VMn2 (I4/mmm)
functional: RPA@r2SCAN
heat of formation: -0.11 eV per atom

Te2SeSO8 (Cm), +2% biaxial strain in the (010) plane
functional: DD-r2SCANH
calculated minimum vertical band gap: 5.378 eV

In2SbS (P4/mmm)
functional: RPA@r2SCAN
heat of formation: -0.33 eV per atom

Ni5In (P-62m)
functional: DFT (PBEsol)
remark: without LO-TO splitting
highest phonon wavenumber at q = 0 (without LO–TO splitting): 279 cm-1

CaCu2SiAs (I4mm)
functional: r2SCAN meta-GGA
density of electronic states g(E) within roughly 0.2 eV on either side of the Fermi level: 0.202 states/eV per atom
direction-averaged Drude plasma frequency: 4.655 eV
ab-plane unscreened plasma frequency: 4.901 eV
free-carrier plasma energy in the c direction: 4.118 eV
directionally averaged resistivity–mean free path product: 19.15 10⁻¹⁶ Ω m²
in-plane ρλ product: 18.05 10⁻¹⁶ Ω m²

ordered Sn0.75Si0.25 (P-4m2)
functional: r2SCAN meta-GGA
ρ: 5.130 g/cc
average nearest-neighbor distance: 2.687 Å
mean Si–neighbor distance (4 nearest neighbors): 2.650 Å
mean Sn–neighbor distance (4 nearest neighbors): 2.751 Å

VCo3Al2 (P4/mmm), uniaxial strain ε = +1.2% along [001]
functional: HISS
total magnetic moment per atom: 0.60 μB per atom

ordered Ga0.125Al0.875P (P3m1)
functional: DFT (PBEsol)
static ε_r: 10.9